r2SCAN shifted to the HSE06 gap run on SrTiF6·2H2O in #14 finished: index of refraction for 589 nm light polarized perpendicular to the bc-plane = 1.51, index of refraction along b at a wavelength of 589 nm = 1.51, c-axis refractive index at 589 nm = 1.53
DFT (r2SCAN) run on YPdGa in P-6m2 finished: interband ε2 at 3 eV = 4.7, interband ε2 at 5 eV = 7.5